First-principles data

r2SCAN+U, scaled to measurement run on MgTi4(PO4)6 in R-3 finished: r²SCAN+U emission energy Eem of Mn²⁺ = 2.03 eV
r2SCAN+U, scaled to measurement run on Cd3Al2F12 in Ia-3d finished: r²SCAN+U emission energy Eem of Mn²⁺ = 2.40 eV
r2SCAN+U, scaled to measurement run on Li2CaZrF8 in I-4 finished: r²SCAN+U emission energy Eem of Mn²⁺ = 2.53 eV
r2SCAN+U, scaled to measurement run on Na6Ag4Mg5Si5O20 in Pc finished: r²SCAN+U emission energy Eem of Mn²⁺ = 2.42 eV
r2SCAN+U, scaled to measurement run on ZnIn(PO4)(SO4) in I-4m2 finished: r²SCAN+U emission energy Eem of Mn²⁺ = 2.63 eV
r2SCAN+U, scaled to measurement run on MgZnS2 in P-4m2 finished: r²SCAN+U emission energy Eem of Mn²⁺ = 2.25 eV
r2SCAN+U, scaled to measurement run on KCa7GaSn6Te7O42 in P1 finished: r²SCAN+U emission energy Eem of Mn²⁺ = 1.79 eV
r2SCAN+U, scaled to measurement run on CaScGaO4 in Pnma finished: r²SCAN+U emission energy Eem of Mn²⁺ = 1.62 eV